formula	symmetry	case	method	remark	result
Mn4AlGe	Pmc2_1, no. 26	neutral Ge on the Mn site (Ge_Mn) (next to 3 Al, 2 Ge and 7 Mn), 24-atom supercell	DFT-LDA	-	DOS near EF (about ±0.4 eV) 0.961 states/eV per atom; electron spin polarization in an energy window around EF -4.26 %; total magnetic moment per cell 35.59 μB; largest on-site spin moment 2.784 μB
BiGaO3	Pmc2_1, no. 26	-	EV93	doubtful	hole conductivity effective mass (directional harmonic mean) 1.211 m_e
TiRuNiAl	F-43m, no. 216	neutral Ti on the Ni site (Ti_Ni), pure-element reservoirs, 32-atom supercell	DFT (PBEsol)	-	formation energy 0.7 eV
Cd4ZnS4Te	Imm2	neutral Cd interstitial, 30-atom cell, from the pure elements	r2SCAN meta-GGA	-	formation energy 2.6 eV